Simulation summary

r2SCAN predicts that the (011) surface of BaAg<sub>2</sub>SiS<sub>4</sub> (space group I222, No. 23) has a γ<sub>surf</sub> of 0.5 J m⁻².
r2SCAN gives Ti<sub>2</sub>In<sub>4</sub>N (space group P-3m1, No. 164) (spin polarization neglected) an average volume per atom of 19 Å3/atom.
r2SCAN gives neutral V<sub>S</sub> in SrAs<sub>2</sub>S<sub>4</sub> (space group P1, No. 1) (sulfur chemical potential at its upper limit) an E<sub>f</sub> of 0.7 eV.
G0W0 with spin-orbit coupling predicts that InVO<sub>4</sub> (space group P-1, No. 2) has a calculated E<sub>gap</sub> of 3.6 eV.